Compound, System, Method, Remark, Segregation energy from a substitutional site in bulk Al3Sc (negative if bound) [eV]
silicon substituting for aluminum at the Σ3 (112)[1-10] symmetric tilt grain boundary in L1_2 Al₃Sc, "solute replacing Al at 0.4 Å from the GB plane, coverage of 1 atom per 1.64 nm²", r2SCAN meta-GGA, not checked against measurements, -0.65